Relaxed structures from a DFT study of H at the coincidence interface of Cu(111) with N-terminated wurtzite AlN(000-1)

They can include metastable forms and reference structures, such as a clean host or a free molecule. Learned potentials proposed many of the starting structures, and made any amorphous part.

A periodic cell (Al36Cu88HN36), relaxed in r2SCAN with the first 31 atoms held:
161
Lattice="8.849 2.1896 0 -6.3207 6.5687 0 0 0 24.7168" pbc="T T T"
N 1.268 1.197 20.802
N 4.221 1.946 20.802
N 7.165 2.668 20.793
N -0.849 3.388 20.788
N 2.096 4.128 20.802
N 5.052 4.867 20.788
N -2.939 5.585 20.788
N -0.002 6.317 20.793
N 2.95 7.044 20.793
Al 0.83 2.898 21.421
Al 3.788 3.657 21.421
Al -4.21 4.382 21.43
Al 6.73 4.368 21.43
Al -1.256 5.09 21.43
Al 1.677 5.837 21.444
Al -3.354 7.285 21.421
Al -0.411 8.023 21.444
Al 2.526 8.738 21.444
Cu -1.247 3.169 23.728
Cu 5.062 5.321 23.728
Cu -2.551 5.35 23.728
Cu -0.003 0.985 23.821
Cu 6.315 3.136 23.768
Cu 0.018 5.347 23.768
Cu 2.548 5.335 23.821
Cu -5.069 5.356 23.768
Cu -1.281 7.52 23.821
Cu 1.264 7.533 23.75
Cu 2.514 0.971 23.884
Cu 3.793 3.137 23.884
Cu 1.278 3.162 23.884
Cu -3.804 4.604 1.121
Cu -1.27 4.618 1.121
Cu 6.324 4.605 1.12
Cu -0.012 2.426 1.173
Cu 2.524 2.42 1.214
Cu 5.066 2.411 1.187
Cu 7.58 2.412 1.164
Cu 1.261 4.626 1.187
Cu 3.796 4.613 1.175
Cu -5.075 6.791 1.187
Cu -2.533 6.79 1.173
Cu 0.003 6.801 1.166
Cu 2.519 6.803 1.164
Cu -1.28 1.685 3.216
Cu 1.247 1.685 3.235
Cu 3.788 1.681 3.237
Cu 6.314 1.682 3.232
Cu -2.537 3.875 3.188
Cu -0.017 3.879 3.218
Cu 2.518 3.881 3.238
Cu 5.051 3.881 3.218
Cu -3.8 6.058 3.218
Cu -1.27 6.059 3.218
Cu 1.257 6.066 3.235
Cu 3.786 6.072 3.217
Cu 2.514 8.252 3.233
Cu -0.018 0.957 5.29
Cu 2.508 0.953 5.284
Cu -1.279 3.147 5.279
Cu 1.248 3.15 5.29
Cu 3.784 3.142 5.285
Cu 6.305 3.143 5.287
Cu -5.072 5.335 5.291
Cu -2.544 5.327 5.281
Cu -0.012 5.336 5.292
Cu 2.523 5.334 5.295
Cu 5.048 5.336 5.28
Cu -1.279 7.519 5.292
Cu 1.249 7.522 5.294
Cu -0.006 2.417 7.345
Cu 2.512 2.409 7.34
Cu 7.578 2.406 7.346
Cu -3.823 4.586 7.349
Cu -1.288 4.61 7.342
Cu 3.784 4.576 7.347
Cu 6.317 4.602 7.343
Cu -2.566 6.794 7.333
Cu 2.497 6.777 7.347
Cu 5.048 2.409 7.357
Cu 1.243 4.607 7.356
Cu -5.081 6.781 7.355
Cu -0.022 6.802 7.359
Cu 1.271 1.644 9.426
Cu -1.196 1.669 9.398
Cu 3.779 1.7 9.42
Cu -2.546 3.902 9.426
Cu -0.061 3.89 9.414
Cu 2.466 3.859 9.42
Cu 5.05 3.903 9.442
Cu -3.822 6.016 9.415
Cu 3.736 6.004 9.389
Cu -1.312 6.116 9.383
Cu 2.533 8.168 9.432
Cu 6.34 1.696 9.457
Cu 1.185 6.057 9.454
H 6.341 3.287 10.377
Cu 0.088 0.75 11.433
Cu 2.652 0.813 11.421
Cu -2.25 2.427 11.426
Cu 1.045 3.077 11.417
Cu 3.737 3.246 11.427
Cu -3.972 4.476 11.396
Cu -1.3 4.843 11.404
Cu 2.419 5.349 11.431
Cu -1.187 7.552 11.445
Cu 1.255 7.468 11.562
N 8.82 2.196 13.244
N 1.723 5.851 13.227
N -0.413 7.978 13.226
N 0.849 2.918 13.331
N 3.798 3.629 13.318
N -4.201 4.381 13.298
N 6.731 4.379 13.318
N -1.253 5.086 13.306
N -3.375 7.287 13.328
Al 7.131 2.671 13.832
Al 0.02 6.284 13.841
Al 2.975 7.072 13.838
Al 1.259 1.212 13.879
Al 4.223 1.927 13.875
Al -0.842 3.387 13.872
Al 2.116 4.133 13.875
Al 5.048 4.864 13.858
Al -2.933 5.585 13.863
N 1.261 1.205 15.786
N 4.223 1.932 15.782
N 7.155 2.659 15.754
N -0.84 3.391 15.788
N 2.11 4.134 15.783
N 5.05 4.86 15.779
N -2.941 5.588 15.781
N 0.014 6.31 15.758
N 2.952 7.057 15.757
Al 0.845 2.912 16.376
Al 3.796 3.639 16.373
Al 6.737 4.366 16.361
Al -1.255 5.097 16.367
Al 1.696 5.837 16.372
Al 4.637 6.565 16.365
Al -3.369 7.287 16.374
Al -0.415 8.009 16.371
Al 2.519 8.751 16.369
N 0.846 2.909 18.289
N 3.792 3.639 18.287
N 6.739 4.366 18.276
N -1.257 5.099 18.279
N 1.69 5.833 18.282
N 4.635 6.565 18.278
N -3.369 7.291 18.287
N -0.419 8.015 18.281
N 2.525 8.75 18.28
Al 1.265 1.204 18.884
Al 4.218 1.938 18.884
Al 7.161 2.666 18.881
Al -0.845 3.392 18.872
Al 2.106 4.129 18.885
Al 5.056 4.861 18.872
Al -2.943 5.585 18.873
Al 0.004 6.314 18.882
Al 2.952 7.05 18.881

A periodic cell (Al36Cu87HN36), relaxed in r2SCAN with the first 31 atoms held:
160
Lattice="8.849 2.1896 0 -6.3207 6.5687 0 0 0 24.7168" pbc="T T T"
N 1.268 1.197 20.802
N 4.221 1.946 20.802
N 7.165 2.668 20.793
N -0.849 3.388 20.788
N 2.096 4.128 20.802
N 5.052 4.867 20.788
N -2.939 5.585 20.788
N -0.002 6.317 20.793
N 2.95 7.044 20.793
Al 0.83 2.898 21.421
Al 3.788 3.657 21.421
Al -4.21 4.382 21.43
Al 6.73 4.368 21.43
Al -1.256 5.09 21.43
Al 1.677 5.837 21.444
Al -3.354 7.285 21.421
Al -0.411 8.023 21.444
Al 2.526 8.738 21.444
Cu -1.247 3.169 23.728
Cu 5.062 5.321 23.728
Cu -2.551 5.35 23.728
Cu -0.003 0.985 23.821
Cu 6.315 3.136 23.768
Cu 0.018 5.347 23.768
Cu 2.548 5.335 23.821
Cu -5.069 5.356 23.768
Cu -1.281 7.52 23.821
Cu 1.264 7.533 23.75
Cu 2.514 0.971 23.884
Cu 3.793 3.137 23.884
Cu 1.278 3.162 23.884
Cu -3.817 4.611 1.122
Cu -1.285 4.625 1.126
Cu 6.311 4.614 1.126
Cu -0.026 2.435 1.173
Cu 2.51 2.426 1.216
Cu 5.054 2.419 1.19
Cu 7.566 2.42 1.169
Cu 1.247 4.634 1.187
Cu 3.784 4.62 1.174
Cu -5.089 6.798 1.188
Cu -2.548 6.795 1.178
Cu -0.014 6.809 1.167
Cu 2.504 6.811 1.167
Cu -1.304 1.702 3.222
Cu 1.221 1.7 3.236
Cu 3.761 1.696 3.237
Cu 6.288 1.698 3.24
Cu -2.565 3.893 3.2
Cu -0.044 3.896 3.224
Cu 2.493 3.897 3.236
Cu 5.028 3.897 3.223
Cu -3.826 6.071 3.226
Cu -1.297 6.075 3.227
Cu 1.227 6.085 3.235
Cu 3.761 6.084 3.219
Cu 2.49 8.268 3.24
Cu -0.054 0.978 5.3
Cu 2.469 0.972 5.287
Cu -1.319 3.176 5.292
Cu 1.211 3.171 5.286
Cu 3.743 3.164 5.283
Cu 6.273 3.17 5.291
Cu -5.111 5.35 5.294
Cu -2.58 5.354 5.3
Cu -0.054 5.363 5.3
Cu 2.477 5.36 5.287
Cu 5.012 5.353 5.293
Cu -1.322 7.545 5.299
Cu 1.21 7.546 5.307
Cu -0.057 2.448 7.346
Cu 2.459 2.436 7.335
Cu 1.189 4.638 7.34
Cu 3.727 4.614 7.336
Cu 4.997 2.449 7.351
Cu 7.521 2.44 7.362
Cu -3.853 4.598 7.352
Cu -1.348 4.641 7.384
Cu 6.281 4.641 7.374
Cu -5.13 6.789 7.354
Cu -2.615 6.818 7.357
Cu -0.086 6.84 7.375
Cu 2.441 6.803 7.368
Cu -1.254 1.73 9.408
Cu 1.221 1.66 9.412
Cu 3.726 1.744 9.424
Cu -0.091 3.907 9.379
Cu 2.425 3.901 9.412
Cu 5.019 3.945 9.387
Cu -3.879 6.031 9.413
Cu 3.645 6.033 9.395
Cu -1.385 6.151 9.416
Cu 2.438 8.221 9.437
Cu 6.273 1.817 9.482
Cu 1.08 6.1 9.468
H -3.646 4.402 9.895
Cu 0.034 0.8 11.444
Cu 2.612 0.858 11.411
Cu 1.08 3.084 11.392
Cu 3.772 3.367 11.405
Cu 6.364 3.62 11.449
Cu -4.078 4.469 11.413
Cu -0.461 5.213 11.431
Cu 2.269 5.392 11.436
Cu -1.245 7.688 11.462
Cu 1.159 7.575 11.568
N 6.734 4.32 13.243
N -1.202 5.087 13.237
N 0.864 2.897 13.304
N 3.803 3.624 13.323
N -4.176 4.372 13.286
N 1.731 5.843 13.277
N -3.349 7.285 13.304
N -0.398 7.98 13.274
N 2.52 8.752 13.259
Al -0.851 3.363 13.781
Al 5.073 4.85 13.831
Al -2.888 5.578 13.808
Al 2.999 7.062 13.843
Al 1.282 1.196 13.872
Al 4.231 1.929 13.889
Al 7.165 2.656 13.888
Al 2.121 4.118 13.879
Al 0.033 6.284 13.888
N -0.839 3.378 15.735
N -2.919 5.581 15.747
N 1.276 1.196 15.779
N 4.233 1.928 15.789
N 7.172 2.65 15.785
N 2.117 4.123 15.784
N 5.067 4.851 15.761
N 0.025 6.305 15.784
N 2.969 7.049 15.762
Al -4.19 4.37 16.349
Al 0.844 2.904 16.359
Al 3.807 3.637 16.371
Al 6.749 4.365 16.359
Al -1.246 5.079 16.354
Al 1.712 5.828 16.377
Al -3.355 7.274 16.367
Al -0.408 8.004 16.389
Al 2.541 8.742 16.379
N 0.847 2.904 18.278
N 3.799 3.637 18.285
N -4.203 4.372 18.268
N 6.746 4.364 18.274
N -1.251 5.09 18.271
N 1.699 5.828 18.284
N -3.361 7.284 18.282
N -0.414 8.011 18.291
N 2.535 8.745 18.285
Al 1.272 1.201 18.882
Al 4.222 1.935 18.885
Al 7.169 2.664 18.882
Al -0.84 3.388 18.874
Al 2.11 4.123 18.882
Al 5.062 4.859 18.872
Al -2.936 5.58 18.872
Al 0.009 6.308 18.881
Al 2.962 7.044 18.881

A slab (Al36Cu88HN36, net moment 4.9 μB), relaxed in r2SCAN with the first 31 atoms held:
161
Lattice="8.849 2.1896 0 -6.3207 6.5687 0 0 0 35.87" pbc="T T F"
N 1.267 1.196 14.029
N 4.219 1.945 14.029
N 7.164 2.667 14.021
N -0.851 3.387 14.015
N 2.095 4.127 14.029
N 5.051 4.865 14.015
N -2.94 5.584 14.015
N -0.003 6.316 14.021
N 2.949 7.043 14.021
Al 0.829 2.896 14.648
Al 3.787 3.656 14.648
Al -3.355 7.284 14.648
Al -4.211 4.38 14.658
Al 6.729 4.367 14.658
Al -1.257 5.089 14.658
Al 1.676 5.836 14.672
Al -0.412 8.021 14.672
Al 2.525 8.737 14.672
Cu -0.004 0.984 17.049
Cu 6.314 3.134 16.995
Cu -1.249 3.168 16.955
Cu -2.552 5.348 16.955
Cu 0.017 5.346 16.995
Cu 2.546 5.334 17.049
Cu 5.061 5.319 16.955
Cu -5.071 5.355 16.995
Cu -1.282 7.519 17.049
Cu 1.263 7.531 16.978
Cu 2.513 0.97 17.111
Cu 3.792 3.136 17.111
Cu 1.276 3.161 17.111
H 2.529 8.75 5.476
N 0.841 2.903 6.512
N 4.63 6.563 6.512
N -0.417 8.02 6.511
N 2.527 8.748 6.497
N 3.791 3.639 6.726
N 6.744 4.364 6.737
N -1.265 5.098 6.728
N 1.687 5.833 6.736
N -3.378 7.288 6.737
Al 1.224 1.265 7.068
Al 4.291 1.914 7.071
Al 7.131 2.602 7.066
Al -0.767 3.376 7.074
Al 2.047 4.069 7.072
Al 5.035 4.934 7.07
Al -3.006 5.529 7.074
Al -0.022 6.391 7.073
Al 3.019 7.05 7.066
N 1.255 1.192 9.005
N 4.207 1.939 9.019
N 7.179 2.664 9.002
N -0.849 3.396 9.02
N 2.11 4.129 9.019
N 5.055 4.85 9.018
N -2.946 5.59 9.02
N 0.001 6.31 9.019
N 2.94 7.06 9.002
Al 0.843 2.904 9.58
Al 3.79 3.639 9.598
Al 6.741 4.363 9.588
Al -1.264 5.098 9.596
Al 1.688 5.832 9.59
Al 4.629 6.561 9.575
Al -3.377 7.29 9.592
Al -0.419 8.021 9.578
Al 2.527 8.748 9.615
N 0.842 2.905 11.51
N 3.789 3.64 11.52
N 6.738 4.365 11.509
N -1.262 5.097 11.514
N 1.687 5.83 11.513
N 4.633 6.562 11.502
N -3.372 7.29 11.516
N -0.422 8.018 11.506
N 2.526 8.749 11.523
Al 1.264 1.205 12.107
Al 4.216 1.937 12.102
Al 7.159 2.665 12.103
Al -0.846 3.391 12.092
Al 2.102 4.127 12.102
Al 5.054 4.861 12.092
Al -2.948 5.584 12.092
Al 0 6.316 12.098
Al 2.95 7.044 12.103
Cu -0.009 2.426 19.12
Cu 5.068 2.409 19.133
Cu 7.581 2.412 19.109
Cu -3.803 4.606 19.063
Cu -1.267 4.619 19.063
Cu 1.265 4.627 19.133
Cu 3.799 4.612 19.121
Cu 6.326 4.605 19.063
Cu -5.075 6.793 19.132
Cu -2.533 6.791 19.121
Cu 0.005 6.802 19.11
Cu 2.52 6.804 19.11
Cu 2.526 2.42 19.165
Cu -2.535 3.875 21.125
Cu -1.278 1.682 21.159
Cu 1.251 1.684 21.188
Cu 3.792 1.68 21.189
Cu 6.319 1.68 21.183
Cu -0.011 3.88 21.164
Cu 2.524 3.883 21.189
Cu 5.056 3.877 21.165
Cu -3.8 6.058 21.164
Cu -1.263 6.06 21.16
Cu 1.26 6.071 21.183
Cu 3.787 6.073 21.16
Cu 2.517 8.252 21.183
Cu -0.017 0.953 23.242
Cu 2.515 0.952 23.24
Cu -1.277 3.144 23.21
Cu 3.79 3.142 23.239
Cu 6.312 3.139 23.24
Cu 1.255 3.151 23.239
Cu -5.07 5.337 23.242
Cu -2.534 5.331 23.212
Cu -0.005 5.338 23.242
Cu 2.522 5.343 23.242
Cu 5.05 5.339 23.211
Cu -1.267 7.517 23.243
Cu 1.256 7.524 23.258
Cu -0.012 2.413 25.277
Cu 2.517 2.411 25.297
Cu 5.054 2.403 25.312
Cu 7.576 2.398 25.326
Cu -3.8 4.603 25.274
Cu -1.274 4.595 25.273
Cu 1.255 4.613 25.313
Cu 3.785 4.601 25.277
Cu 6.305 4.601 25.271
Cu -5.079 6.785 25.314
Cu -2.542 6.786 25.28
Cu -0.003 6.797 25.33
Cu 2.506 6.794 25.329
Cu -1.297 1.678 27.308
Cu 1.235 1.682 27.338
Cu 3.787 1.657 27.339
Cu -2.538 3.865 27.328
Cu -0.014 3.855 27.346
Cu 2.533 3.882 27.339
Cu 5.038 3.877 27.346
Cu -1.266 6.034 27.315
Cu 3.794 6.075 27.311
Cu -3.791 6.056 27.354
Cu 6.303 1.709 27.454
Cu 1.228 6.035 27.458
Cu 2.548 8.236 27.457
Cu 2.44 0.94 29.336
Cu -0.144 1.123 29.327
Cu 3.835 3.081 29.335
Cu 1.279 3.218 29.336
Cu -3.826 4.574 29.308
Cu -1.266 4.612 29.308
Cu 6.332 4.568 29.308
Cu 2.73 5.361 29.328
Cu -1.355 7.318 29.328
Cu 1.251 7.522 29.381

A slab (Al36Cu88HN36, net moment 4.9 μB), relaxed in r2SCAN with the first 31 atoms held:
161
Lattice="8.849 2.1896 0 -6.3207 6.5687 0 0 0 35.87" pbc="T T F"
N 1.267 1.196 14.029
N 4.219 1.945 14.029
N 7.164 2.667 14.021
N -0.851 3.387 14.015
N 2.095 4.127 14.029
N 5.051 4.865 14.015
N -2.94 5.584 14.015
N -0.003 6.316 14.021
N 2.949 7.043 14.021
Al 0.829 2.896 14.648
Al 3.787 3.656 14.648
Al -3.355 7.284 14.648
Al -4.211 4.38 14.658
Al 6.729 4.367 14.658
Al -1.257 5.089 14.658
Al 1.676 5.836 14.672
Al -0.412 8.021 14.672
Al 2.525 8.737 14.672
Cu -0.004 0.984 17.049
Cu 6.314 3.134 16.995
Cu -1.249 3.168 16.955
Cu -2.552 5.348 16.955
Cu 0.017 5.346 16.995
Cu 2.546 5.334 17.049
Cu 5.061 5.319 16.955
Cu -5.071 5.355 16.995
Cu -1.282 7.519 17.049
Cu 1.263 7.531 16.978
Cu 2.513 0.97 17.111
Cu 3.792 3.136 17.111
Cu 1.276 3.161 17.111
H 0.843 2.908 5.477
N 0.841 2.91 6.498
N 3.784 3.638 6.512
N -1.262 5.094 6.512
N 2.528 8.755 6.511
N 6.745 4.372 6.737
N 1.683 5.824 6.736
N 4.633 6.559 6.726
N -3.378 7.292 6.739
N -0.424 8.019 6.727
Al 1.198 1.178 7.069
Al 4.195 2.014 7.076
Al 7.236 2.642 7.073
Al -0.837 3.466 7.066
Al 2.162 4.085 7.068
Al 4.995 4.801 7.071
Al -2.874 5.563 7.07
Al -0.06 6.263 7.073
Al 2.929 7.125 7.07
N 1.263 1.223 9.005
N 4.213 1.932 9.022
N 7.156 2.667 9.019
N -0.83 3.387 9.003
N 2.09 4.118 9.005
N 5.057 4.86 9.018
N -2.957 5.588 9.018
N 0.003 6.32 9.019
N 2.949 7.04 9.017
Al 0.841 2.909 9.617
Al 3.785 3.641 9.58
Al 6.743 4.372 9.588
Al -1.264 5.094 9.575
Al 1.685 5.824 9.591
Al 4.633 6.56 9.594
Al -3.378 7.291 9.593
Al -0.424 8.018 9.599
Al 2.529 8.752 9.578
N 0.841 2.907 11.527
N 3.787 3.641 11.51
N 6.739 4.369 11.509
N -1.263 5.095 11.502
N 1.685 5.827 11.513
N 4.634 6.562 11.513
N -3.373 7.29 11.517
N -0.423 8.017 11.518
N 2.527 8.75 11.506
Al 1.262 1.201 12.108
Al 4.213 1.939 12.103
Al 7.162 2.666 12.098
Al -0.85 3.394 12.098
Al 2.104 4.129 12.108
Al 5.053 4.859 12.092
Al -2.946 5.585 12.092
Al -0.001 6.313 12.098
Al 2.948 7.047 12.098
Cu -0.008 2.428 19.12
Cu 5.069 2.411 19.133
Cu 7.582 2.414 19.109
Cu -3.802 4.607 19.063
Cu -1.266 4.621 19.062
Cu 1.265 4.629 19.133
Cu 3.8 4.614 19.12
Cu 6.327 4.607 19.063
Cu -5.074 6.795 19.132
Cu -2.532 6.793 19.121
Cu 0.006 6.804 19.11
Cu 2.521 6.806 19.11
Cu 2.527 2.422 19.165
Cu -2.533 3.878 21.124
Cu -1.277 1.684 21.159
Cu 1.252 1.687 21.188
Cu 3.794 1.683 21.189
Cu 6.321 1.683 21.183
Cu -0.01 3.883 21.164
Cu 2.525 3.886 21.189
Cu 5.058 3.88 21.165
Cu -3.798 6.061 21.164
Cu -1.262 6.062 21.16
Cu 1.261 6.074 21.183
Cu 3.789 6.076 21.16
Cu 2.518 8.255 21.183
Cu -0.015 0.956 23.242
Cu 2.516 0.955 23.24
Cu -1.275 3.148 23.21
Cu 3.791 3.146 23.239
Cu 6.314 3.143 23.24
Cu 1.257 3.155 23.239
Cu -5.068 5.341 23.242
Cu -2.533 5.335 23.211
Cu -0.003 5.341 23.241
Cu 2.524 5.347 23.242
Cu 5.051 5.343 23.211
Cu -1.265 7.521 23.242
Cu 1.257 7.527 23.258
Cu -0.01 2.417 25.276
Cu 2.519 2.415 25.297
Cu 5.056 2.407 25.312
Cu 7.578 2.402 25.326
Cu -3.798 4.608 25.273
Cu -1.272 4.599 25.272
Cu 1.257 4.617 25.313
Cu 3.787 4.605 25.277
Cu 6.307 4.606 25.271
Cu -5.077 6.789 25.314
Cu -2.54 6.79 25.28
Cu -0.001 6.801 25.33
Cu 2.507 6.798 25.329
Cu -1.295 1.682 27.308
Cu 1.237 1.687 27.338
Cu 3.789 1.662 27.339
Cu -2.536 3.869 27.328
Cu -0.012 3.859 27.346
Cu 2.535 3.886 27.338
Cu 5.041 3.881 27.346
Cu -1.264 6.038 27.315
Cu 3.796 6.08 27.311
Cu -3.789 6.061 27.354
Cu 6.305 1.714 27.454
Cu 1.23 6.04 27.458
Cu 2.55 8.241 27.457
Cu 2.441 0.945 29.336
Cu -0.142 1.129 29.326
Cu 3.837 3.085 29.335
Cu 1.282 3.223 29.335
Cu -3.824 4.579 29.308
Cu -1.263 4.617 29.308
Cu 6.334 4.572 29.307
Cu 2.732 5.365 29.328
Cu -1.353 7.322 29.328
Cu 1.253 7.527 29.381

A slab (Al36Cu87HN36, net moment 4.9 μB), relaxed in r2SCAN with the first 31 atoms held:
160
Lattice="8.849 2.1896 0 -6.3207 6.5687 0 0 0 35.87" pbc="T T F"
N 1.267 1.196 14.029
N 4.219 1.945 14.029
N 7.164 2.667 14.021
N -0.851 3.387 14.015
N 2.095 4.127 14.029
N 5.051 4.865 14.015
N -2.94 5.584 14.015
N -0.003 6.316 14.021
N 2.949 7.043 14.021
Al 0.829 2.896 14.648
Al 3.787 3.656 14.648
Al -3.355 7.284 14.648
Al -4.211 4.38 14.658
Al 6.729 4.367 14.658
Al -1.257 5.089 14.658
Al 1.676 5.836 14.672
Al -0.412 8.021 14.672
Al 2.525 8.737 14.672
Cu -0.004 0.984 17.049
Cu 6.314 3.134 16.995
Cu -1.249 3.168 16.955
Cu -2.552 5.348 16.955
Cu 0.017 5.346 16.995
Cu 2.546 5.334 17.049
Cu 5.061 5.319 16.955
Cu -5.071 5.355 16.995
Cu -1.282 7.519 17.049
Cu 1.263 7.531 16.978
Cu 2.513 0.97 17.111
Cu 3.792 3.136 17.111
Cu 1.276 3.161 17.111
H -1.265 5.098 5.477
N 0.837 2.913 6.511
N -1.265 5.098 6.497
N 4.64 6.56 6.511
N -0.425 8.012 6.51
N 3.791 3.639 6.728
N 6.743 4.373 6.737
N 1.679 5.828 6.736
N -3.369 7.284 6.737
N 2.527 8.748 6.725
Al 1.243 1.285 7.072
Al 4.289 1.916 7.075
Al 7.104 2.608 7.069
Al -0.773 3.399 7.066
Al 2.05 4.069 7.076
Al 5.034 4.931 7.074
Al -2.982 5.522 7.066
Al -0.04 6.374 7.065
Al 3.027 7.023 7.069
N 1.265 1.2 9.019
N 4.207 1.938 9.021
N 7.167 2.669 9.017
N -0.851 3.409 9.003
N 2.109 4.129 9.021
N 5.055 4.85 9.02
N -2.933 5.586 9.003
N -0.009 6.301 9.002
N 2.942 7.048 9.017
Al 0.838 2.909 9.58
Al 3.79 3.639 9.601
Al 6.743 4.372 9.588
Al -1.264 5.098 9.613
Al 1.68 5.83 9.59
Al 4.637 6.563 9.575
Al -3.37 7.284 9.592
Al -0.422 8.013 9.578
Al 2.527 8.748 9.596
N 0.84 2.907 11.51
N 3.789 3.64 11.522
N 6.739 4.368 11.509
N -1.262 5.097 11.52
N 1.683 5.83 11.512
N 4.635 6.563 11.502
N -3.37 7.287 11.516
N -0.422 8.015 11.506
N 2.526 8.748 11.516
Al 1.264 1.204 12.102
Al 4.216 1.936 12.102
Al 7.16 2.665 12.097
Al -0.846 3.39 12.097
Al 2.101 4.127 12.102
Al 5.054 4.861 12.092
Al -2.949 5.584 12.098
Al 0.001 6.316 12.103
Al 2.949 7.045 12.098
Cu -0.003 2.421 19.122
Cu 5.073 2.405 19.131
Cu 7.587 2.409 19.11
Cu -3.798 4.598 19.064
Cu -1.263 4.613 19.068
Cu 1.267 4.622 19.133
Cu 3.803 4.607 19.119
Cu 6.331 4.601 19.066
Cu -5.069 6.786 19.133
Cu -2.529 6.783 19.116
Cu 0.009 6.798 19.11
Cu 2.526 6.798 19.111
Cu 2.53 2.414 19.16
Cu -2.525 3.865 21.137
Cu -1.268 1.678 21.166
Cu 1.261 1.673 21.186
Cu 3.802 1.671 21.178
Cu 6.33 1.675 21.183
Cu -0.005 3.87 21.171
Cu 2.528 3.873 21.182
Cu 5.064 3.869 21.163
Cu -3.785 6.045 21.163
Cu -1.256 6.051 21.161
Cu 1.266 6.063 21.183
Cu 3.798 6.06 21.161
Cu 2.526 8.245 21.181
Cu 0 0.944 23.244
Cu 2.536 0.933 23.228
Cu -1.264 3.137 23.241
Cu 1.265 3.131 23.239
Cu 3.797 3.129 23.225
Cu 6.325 3.138 23.236
Cu -5.053 5.319 23.231
Cu -2.517 5.314 23.23
Cu 0.001 5.322 23.245
Cu 2.532 5.325 23.233
Cu 5.065 5.321 23.224
Cu -1.258 7.507 23.234
Cu 1.267 7.514 23.254
Cu -0.002 2.4 25.305
Cu 2.535 2.386 25.282
Cu 5.065 2.397 25.285
Cu 7.587 2.412 25.309
Cu -3.783 4.579 25.282
Cu -1.259 4.589 25.334
Cu 1.259 4.585 25.295
Cu 3.798 4.576 25.277
Cu 6.33 4.589 25.309
Cu -5.045 6.767 25.288
Cu -2.518 6.764 25.293
Cu -0.003 6.779 25.309
Cu 2.526 6.767 25.299
Cu 3.813 1.649 27.319
Cu 1.26 1.654 27.317
Cu 5.095 3.834 27.348
Cu 2.52 3.857 27.311
Cu 3.803 6.035 27.311
Cu 2.529 8.228 27.318
Cu -1.269 1.694 27.433
Cu 6.348 1.686 27.357
Cu -2.509 3.852 27.388
Cu -0.018 3.853 27.406
Cu -3.75 6.006 27.362
Cu -1.258 6.03 27.415
Cu 1.218 6.018 27.373
Cu 0.113 0.872 29.325
Cu 2.585 0.913 29.338
Cu 1.324 3.063 29.31
Cu 3.77 3.123 29.341
Cu -5.063 5.278 29.338
Cu 2.516 5.293 29.339
Cu 4.972 5.293 29.283
Cu 1.293 7.502 29.316
Cu -1.223 7.623 29.299
